DFT results

compound & symmetry & case & experiment & functional & result \\
\hline
SbSBr & C2/m, monoclinic & - & SbSBr (Pnma): optical gap = 2.22 eV (optical absorption) & optB86b-vdW & computed maximum bandgap in the neighbourhood of the Fermi energy 1.379 eV; computed gap between the highest occupied and lowest unoccupied levels 1.379 eV \\
(110)-oriented Nb₃IrPt₂ surface & P4/mmm, tetragonal & 7.9 Å thin film & - & HSE06 & average DOS within approximately ±0.2 eV of the Fermi level 0.740 states/eV per atom \\
TiPd₉Al₂ & P4/mmm, tetragonal & - & - & MGGAC & average DOS within approximately ±0.4 eV of the Fermi level 0.581 states/eV per atom \\
Ru₂RhCoAl₄ & R3̄m, rhombohedral & neutral Al(Rh), simulation box of 32 atoms & - & r2SCAN & average DOS within approximately ±0.4 eV of the Fermi level 0.290 states/eV per atom \\